DFT results

| Compound | Space group | System | Method | Calculated energy gap [eV] | observed |
|---|---|---|---|---|---|
| Al4 Ir5 Ru1 Ta2 | I4/mmm | - | HSE06 | 0.00 | - |
| Hf1 I2 S2 | P-1 | on the lattice of HfSe2I2 | HSE06+D3 | 2.37 | - |
| delafossite YCuO2 | R-3m | +2% biaxial strain in the (0001) plane | AM05 | 2.59 | unstrained YCuO2 (phase not stated): optical gap 3.5 eV |
| Re1 S2 Se4 Sn2 | P3m1 | - | rev-vdW-DF2 | 0.00 | - |